First-principles data

We ran HSE06 on Cs3Y2Br9 (R-3c) and found that its calculated band gap is 5.09 eV.